Computed values

- InGaZnO4 (amorphous), In atom (with a share of the trapped electrons; neighbours O at 2.08, 2.10 and 2.36 Å; nearest metal Zn at 2.93 Å; 3.27 Å from the defect) at an O vacancy holding one H (charge -1; as H on metal; the missing O was bonded to 2 In, 1 Ga and 1 Zn; nearest metals Zn at 1.6 Å, Ga at 2.2 Å, In at 2.4 Å, Ga at 3.1 Å and In at 3.3 Å): r²SCAN ΔSCF (remark: not checked against measurements; a learned potential made the glass; metals trap two of the electrons, and in HSE06 such forms are almost never as stable as charge +1; without the cell's charged background, about 0.2 eV higher per unit of positive charge) ΔBE(In 3d) relative to the In mean in the defect-free film -0.23 eV
- amorphous In-Ga oxide (In:Ga = 1:2), In atom (neighbours O at 2.05, 2.05, 2.22, 2.27 and 2.27 Å; nearest metal Ga at 3.02 Å), defect-free, quenched sample 2: LAK ΔSCF on r²SCAN geometries (remark: not checked against measurements; a learned potential made the glass) ΔBE(In 3d) relative to the In mean in the defect-free film 0.17 eV
- amorphous indium-gallium oxide (3:1 In:Ga), In atom (neighbours O at 2.12, 2.12, 2.13 and 2.18 Å; H at 1.80 Å; nearest metal Ga at 3.12 Å; 1.8 Å from the defect) at interstitial H (charge -1; as H on metal; nearest metals In at 1.8 Å, In at 2.0 Å, Ga at 2.8 Å, In at 3.0 Å and Ga at 3.1 Å): LAK ΔSCF on r²SCAN geometries (remark: not checked against measurements; a learned potential made the glass; usually not the lowest form at this charge; without the cell's charged background, about 0.2 eV higher per unit of positive charge) ΔBE(In 3d) relative to the In mean in the defect-free film -0.22 eV
- non-crystalline In–Ga–Zn oxide with [In]:[Ga]:[Zn] = 4:2:3, In atom (neighbours O at 2.05, 2.16, 2.16, 2.21 and 2.38 Å; nearest metal Zn at 3.19 Å; 2.38 Å from the defect) at an O vacancy (charge +2; the missing O was bonded to 3 In and 1 Ga; nearest metals In at 2.0 Å, In at 2.4 Å, In at 2.7 Å, Ga at 2.9 Å and In at 3.2 Å): LAK ΔSCF on r²SCAN geometries (remark: not checked against measurements; a learned potential made the glass; without the cell's charged background, about 0.2 eV higher per unit of positive charge) ΔBE(In 3d) relative to the In mean in the defect-free film 0.48 eV
- amorphous In-Ga-Zn oxide (In:Ga:Zn = 1:1:2), In atom (with a share of the trapped electrons; neighbours O at 2.13, 2.16, 2.22 and 2.28 Å; nearest metal In at 2.94 Å; 2.8 Å from the defect) at interstitial H (charge -1; as a hydroxyl; nearest metals Zn at 2.3 Å, In at 2.5 Å, In at 2.8 Å, Zn at 2.8 Å and Ga at 3.1 Å): HSE06 ΔSCF on r²SCAN geometries (remark: not checked against measurements; a learned potential made the glass; it may ionize in a larger cell; metals trap two of the electrons, and in HSE06 such forms are almost never as stable as charge +1; includes a lasting rearrangement of the glass; without the cell's charged background, about 0.2 eV higher per unit of positive charge) ΔBE(In 3d) relative to the In mean in the defect-free film -0.86 eV
- non-crystalline In–Ga–Zn oxide with [In]:[Ga]:[Zn] = 10:1:1, In atom (with a share of the trapped electrons; neighbours O at 2.09, 2.15, 2.34 and 2.37 Å; nearest metal Zn at 3.14 Å; 1.75 Å from the defect) at an O vacancy (charge 0; the missing O was bonded to 2 In and 1 Zn; nearest metals In at 1.7 Å, In at 1.9 Å, Zn at 2.1 Å, In at 3.4 Å and In at 3.5 Å): LAK ΔSCF on r²SCAN geometries (remark: not checked against measurements; a learned potential made the glass; it may ionize in a larger cell) ΔBE(In 3d) relative to the In mean in the defect-free film -0.88 eV
- amorphous In-Ga-Zn oxide (In:Ga:Zn = 3:1:2), In atom (with a share of the trapped electrons; neighbours O at 2.05, 2.10 and 2.23 Å; nearest metal In at 2.82 Å; 4.08 Å from the defect) at an O vacancy holding one H (charge -1; as H on metal; the missing O was bonded to 3 In and 1 Zn; nearest metals Zn at 1.7 Å, In at 2.1 Å, In at 2.4 Å, In at 2.5 Å and In at 3.5 Å): HSE06 ΔSCF on r²SCAN geometries (remark: not checked against measurements; a learned potential made the glass; it may ionize in a larger cell; metals trap two of the electrons, and in HSE06 such forms are almost never as stable as charge +1; without the cell's charged background, about 0.2 eV higher per unit of positive charge) ΔBE(In 3d) relative to the In mean in the defect-free film -0.61 eV
- amorphous In-Ga oxide (In:Ga = 1:1), In atom (with a share of the trapped electrons; neighbours O at 2.02, 2.16, 2.38 and 2.53 Å; nearest metal In at 2.94 Å; 1.75 Å from the defect) at an O vacancy (charge 0; the missing O was bonded to 4 In; nearest metals In at 1.7 Å, In at 2.1 Å, In at 2.5 Å, In at 2.6 Å and Ga at 3.8 Å): LAK ΔSCF on r²SCAN geometries (remark: not checked against measurements; a learned potential made the glass; includes a lasting rearrangement of the glass) ΔBE(In 3d) relative to the In mean in the defect-free film -0.71 eV